Simulation summary

Compound, Symmetry, Theory, Theoretical electronic band gap [eV]
O6Rb2ReSc, "P-31c, trigonal", HSE, 3.72
CaN4OY4, "I4/mmm, tetragonal", HSE, 1.28
CoKP, "P4/nmm, tetragonal", r2SCAN+rVV10, 0.00
Cs2NiReO6, P-1, r2SCAN+U, 1.97